{"formula": "an extra Bi atom in amorphous Si3N4", "case": "charge +1, mean over cells", "xc": "r²SCAN", "remark": "a learned potential made the glass", "Bader charge on the bismuth (Bi) atom at the migration transition state [e]": 1.06, "total magnetization at the diffusion saddle point [μB]": 0, "d_min(Bi–X), X = any atom, migration saddle point [Å]": 2.14, "distortion energy of the amorphous matrix at the saddle point for migration [eV]": 7.08}
{"formula": "an extra Bi atom in hydrogenated amorphous silicon carbonitride (SiCN:H) with 39% H", "case": "charge 0, mean over cells", "xc": "r²SCAN", "remark": "the glass is a bond-switching model", "Bader charge on the bismuth (Bi) atom before migration [e]": 0.35, "M_tot at the migration IS [μB]": 1, "nearest-neighbour distance of Bi in the initial state of migration [Å]": 2.29, "strain energy of the amorphous host at the initial state of the hop [eV]": 2.59}
{"formula": "Si", "sg": "Fd-3m", "case": "Bi on Si's site at the extrinsic stacking fault on (111), charge 0, with its carrier, as in a heavily doped crystal", "xc": "r2SCAN (VASP)", "Bader charge on Bi at the site closest to the fault plane [e]": -0.2, "minimum Bi–Si separation for the site nearest the fault plane [Å]": 2.625, "Bi off-site displacement (site nearest the fault plane) [Å]": 0.01, "QTAIM charge of Bi at a site remote from the fault [e]": -0.2, "distance from Bi to its nearest Si neighbor in the bulk-like region far from the fault [Å]": 2.631, "off-center displacement of Bi far from the fault [Å]": 0.00}
{"formula": "Bi adatom on a free-standing 1H-WS2 monolayer with a nearest-neighbour S divacancy in the top layer", "case": "adsorption site on approach from below", "xc": "r2SCAN+rVV10", "QTAIM charge of Bi [e]": 0.10, "Hirshfeld magnetic moment of Bi [μB]": 2.67, "M_tot [μB]": 3, "nearest-neighbor Bi–S distance [Å]": 3.61}
{"formula": "Bi atom inserted into amorphous SiO2", "case": "defect charge +1, energetically preferred site of each cell, arithmetic mean over cells", "xc": "r²SCAN", "remark": "a learned potential made the glass", "QTAIM charge of Bi [e]": 0.85, "M_tot [μB]": 2}
{"formula": "niobium (Nb)", "sg": "Im-3m", "case": "substitutional Bi solute on the Nb site at a coherent (112) twin boundary, translated along the interface relative to the ideal geometry", "xc": "r²SCAN", "Bader charge on Bi at the site closest to the fault plane [e]": -0.93, "nearest-neighbor distance of Bi on the site nearest the fault plane [Å]": 2.926, "QTAIM charge of Bi at a site remote from the fault [e]": -0.93, "nearest-neighbor distance of Bi far from the fault [Å]": 2.967, "V_rel (far from the fault) [Å³]": 6.1}
{"formula": "Bi atom inserted into amorphous WN", "case": "largest interstitial voids as initial sites, relaxed, arithmetic mean over sites", "xc": "r²SCAN", "remark": "a learned potential made the glass", "net atomic charge of Bi from Bader analysis, saddle point of the easiest hop [e]": 0.51, "volume enclosed by the zero-flux surfaces around Bi at the lowest-barrier hop's saddle point [Å³]": 22.9, "magnetic moment on Bi at the transition state for the lowest-energy-barrier hop [μB]": 0.0, "nearest-neighbor distance of Bi at the saddle point of the lowest-barrier hop [Å]": 2.45}
{"formula": "one Bi atom on free-standing graphene with a Stone-Wales defect", "case": "at its landing site", "xc": "r2SCAN+rVV10", "QTAIM charge of Bi [e]": 0.45, "Hirshfeld magnetic moment of Bi [μB]": 0.98, "M_tot [μB]": 1, "nearest-neighbor Bi–C distance [Å]": 2.39}